Simulation summary

Within LDA, Ta2Ni4AlGe5 (I4/mmm) (remark: doubtful: it includes the strain energy of another functional's geometry) is found to have a mixing enthalpy with respect to P4/mmm TaNi2Al3 and P4/mmm TaNi2Ge3 of -21.38 meV/atom. TaNi2AlGe2 (I4mm) was studied in LDA (remark: doubtful: it includes the strain energy of another functional's geometry), where its mixing enthalpy with respect to P4/mmm TaNi2Al3 and P4/mmm TaNi2Ge3 equals -22.81 meV/atom.